Ca$_4$HfAs$_4$ in #19 was studied in r2SCAN, where its density equals 4.59 g/cm^3, its decomposition energy ΔE$_d$ (compound minus competing phases) equals 39 meV per atom and its energy of cohesion equals 4.24 eV atom⁻¹.
CrNb$_2$O$_6$ in #136 was studied in r2SCANh, where its theoretical smallest valence-to-conduction band separation at the same k-point equals 1.04 eV and its density equals 5.57 g/cm^3.
Mg$_2$WSe$_5$ in #29 was studied in r2SCAN+rVV10, where its volume equals 24 A^3/atom.
The (111) surface of Na7NbO6 in P213 was studied in r2SCAN (remark: may be polar), where its surface energy γ equals 0.6 J/m2.
Within r2SCANh, BaIr2O5 in P-1 is found to have a maximum on-site magnetic moment of 0.43 Bohr magnetons and a magnetization of 0.00 T.
MnTiF$_6$ in #148 was studied in r2SCAN+U, where its magnetic moment equals 0.0 μ_B/atom.
Within HSE06, SF$_2$ in #136 is found to have a theoretical smallest valence-to-conduction band separation at the same k-point of 2.48 eV.
Within r2SCAN, Mg$_3$As$_2$ in #137 is found to have a formation energy per atom of -0.7 eV atom⁻¹. In the lab, Mg3As2 (cubic, Ia-3) shows a formation enthalpy of -421 kJ/mol.
ordered Ba$_{0.5}$Sr$_{0.5}$AuAs in #51 was studied in r2SCAN+rVV10, where its shear modulus μ equals 36 GPa and its tensile modulus equals 91 GPa.
Pt$_3$Sb in #139 was studied in HSE06 with spin-orbit coupling, where its decrease in the HSE06 bandgap on including SOC equals 0.00 eV.
ScTaF$_8$ in #4 was studied in r2SCAN+rVV10, where its magnetic moment equals 0.0 μ_B/atom.
Within r2SCAN+U+rVV10, PbCu6O8 in Fm-3m is found to have a magnetic moment of 0.0 μ_B/atom.